## amorphous InGaZnO4, Zn atom (bonded to 5 O at 1.91 to 2.34 Å), defect-free, quenched sample 6
r2SCAN with semicore states results
remark: such values missed their lab check; a learned potential made the glass
⁶⁷Zn C_Q: 30.3 MHz